Formula  Symmetry  Case  Theory  Hole mass (harmonic mean over directions) [m_e]  Energy relative to the unstrained cell [meV/atom]  Mean in-plane stress, positive in tension [GPa]
ordered GeSe0.5Te0.5  Pmn2_1  +1.2% (010) biaxial strain  r2SCAN+rVV10  0.248  1.705  0.929